compound, case, expt., functional, remark, result
In(101) on CaWO4(001) (scheelite structure), -, -, r2SCAN+rVV10, this method failed a lab check: a work of adhesion's change between two substrates, work of separation 0.33 J/m²; work of adhesion (at most twice the metal's surface energy) 0.33 J/m²; contact angle 111 degrees
LaSF (001) (P4/nmm) deposited on V₂Se₉ (110) (C2/c), -, -, r2SCAN+rVV10, -, work of separation 0.35 J/m²; shortest distance across 2.99 Å; interface dipole 0.29 eV
Lu (0001) (P6₃/mmc) deposited on YVO₄ (100) (I4₁/amd), -, -, r2SCAN+rVV10, this method failed a lab check: work of separation, work of separation 2.58 J/m²
"amorphous ZrO₂ with a crystalline Ru₃Zr overlayer, with 7 O/nm² at the interface", -, -, DFT-r2SCAN, a learned potential made the glass; this method failed its lab check, effective work function 4.296 eV
YAlO₃ (001) (Pnma)/GaSb (110) (F4̄3m) junction, -, -, r2SCAN+rVV10 with HSE06 band edges, -, valence offset (film less substrate) -3.53 eV; conduction offset (film less substrate) 3.21 eV
amorphous Si₀.₅Ti₀.₅O₁.₂₂N₀.₅₂ deposited on InGaP₂, -, -, r2SCAN with hybrid band edges, a learned potential made the glass; this method failed its lab check, electron barrier 1.148 eV; hole barrier 1.683 eV
"Si₃Ge (110) (P4̄m2) [diamond structure (100)]/ZnSiAs₂ (100) (I4̄2d) junction, lattice match 3", -, -, r2SCAN+rVV10, not checked against measurements, valence offset (film less substrate) -0.07 eV; conduction offset (film less substrate) -0.94 eV
Ga (010)–OsO₂ (110) interface, -, -, r2SCAN+rVV10, -, spacing 1.36 Å
GaS on BiTeBr, -, -, r2SCAN+rVV10, -, binding energy 10.79 meV/Å²; spacing 3.452 Å; interface dipole -0.02 eV
interface between Ba and BP (001), -, -, DFT-r2SCAN, -, interface energy -1.32 J/m²
"CdGeAs₂ (101) (I4̄2d)/MgSiAs₂ (101) (I4̄2d) junction, lattice match 2", -, -, DFT-HSE06, not checked against measurements, valence offset (film less substrate) 0.58 eV; conduction offset (film less substrate) -0.72 eV
W in place of Ti at the interface of TiC(111) on 4H-SiC(0001), 0.76×10¹⁴ per cm², -, DFT-r2SCAN, an idealized interface; this method failed its lab check on Si and Ge, segregation energy (from the interior of TiC) -0.11 eV; shift of the electron barrier (doped less clean) 0.00 eV
MoSi₂ (101) (I4/mmm)/Ba₂ZnO₃ (001) (C2/c) interface, -, -, r2SCAN+rVV10 with HSE06 band edges, this method failed a lab check: a barrier's change between two metals on one substrate, electron barrier 1.59 eV; hole barrier 2.88 eV
MgI₂ (0001) (P3̄m1) deposited on MoS₂ (0001) (P6₃/mmc), -, -, r2SCAN+rVV10, -, work of separation 0.23 J/m²; shortest distance across 3.69 Å; interface dipole -0.11 eV
amorphous Al₂O₃ with a Co₃Nb overlayer, -, -, r2SCAN with HSE06 band edges, a learned potential made the glass; doubtful, hole barrier 3.998 eV
Mo₂B (101) (I4/mcm) deposited on Ta₂N (101̄0) (P3̄1m), -, -, r2SCAN+rVV10, -, work of separation 4.53 J/m²; shortest distance across 2.07 Å; contact potential -0.11 eV
"a-SiO₂/largely crystalline HfO₂ with a dipole layer of mixed oxide, 75% Mg plus 25% Zr", -, -, DFT-r2SCAN, a learned potential made the glass, threshold shift -0.155 V; added thickness 1.751 Å; energy per cation from its crystalline oxide 0.140 eV
interface between ScSb and GaAs (001), -, -, DFT-r2SCAN, -, interface energy 0.23 J/m²
Au(001) on Ga2O3(0001) (corundum structure), -, "Au on Ga2O3 (β): Schottky barrier for electrons 1.97 eV (single crystal, (010) face, 300 K, inhomogeneous barrier, C-V)", r2SCAN+rVV10 with HSE06 band edges, -, electron barrier 2.27 eV
BaMoO₃ (100) (Pm3̄m) deposited on CoSi (100) (P2₁3), -, -, r2SCAN+rVV10, -, work of separation 2.03 J/m²; shortest distance across 1.81 Å; contact potential -1.55 eV
amorphous B₀.₇In₀.₃O₁.₅ deposited on GaN, -, -, dielectric-dependent PBE0, a learned potential made the glass, calculated insulator gap 6.347 eV
MgGeAs₂ (001) (I4̄2d) deposited on PbZrO₃ (001) (Pbam), -, -, r2SCAN+rVV10, -, work of separation 1.10 J/m²; shortest distance across 1.99 Å; interface dipole 1.25 eV
NiSi₂(111)/Si(111) interface (type A) with interstitial O, sheet concentration of 1.95×10¹⁴ atoms/cm², -, DFT-r2SCAN, an idealized interface; this method failed its lab check, electron barrier 0.60 eV; hole barrier 0.18 eV
Ag (111)–ZnTiO₃ (0001) interface, -, -, r2SCAN+rVV10, -, spacing 2.15 Å
CaS (100) (Fm3̄m)/ZnIn₂Se₄ (100) (I4̄) junction, -, -, r2SCAN+rVV10 with HSE06 band edges, -, valence offset (film less substrate) 1.01 eV; conduction offset (film less substrate) 2.59 eV
interface between ZrSi₂ and ZnO (101̄0), -, -, DFT-r2SCAN, -, interface energy -1.79 J/m²
interface between ZrRu and 4H-SiC (0001), -, -, DFT-r2SCAN, -, interface energy 1.89 J/m²
BiScO3/SrSnO3 on SrSnO3(001), -, -, a dielectric-dependent hybrid + spin-orbit coupling, this method failed a lab check: barrier for electrons, electron barrier from the first layer into the second -0.547 eV
interface between Ti₃Cu₄ and 3C-SiC (110), -, -, r2SCAN with HSE06 band edges, this method failed its lab check, electron barrier 0.24 eV; hole barrier 1.99 eV
TiAl (101)–corundum-structured Al₂O₃ (112̄0) interface, -, -, r2SCAN+rVV10, -, spacing 1.66 Å
"Na0.5K0.5TaO3/Ag0.5K0.5NbO3 interface, pseudomorphic on Ag0.5K0.5NbO3(001)", -, -, a dielectric-dependent hybrid + spin-orbit coupling, -, hole barrier from the first layer into the second -0.472 eV; calculated first layer's gap 3.910 eV; calculated second layer's gap 2.731 eV
interface between Sc₃Si₅ and AlAs (001), -, -, DFT-r2SCAN, -, interface energy 0.36 J/m²